Crystal, Space group, Theory, Net magnetic moment [μB/atom]
Cu3Ti-type SnCu3, -, r2SCAN+rVV10, 0.00
Zn2Al3Sb3Te2, Cmc21, r2SCAN+rVV10, 0.00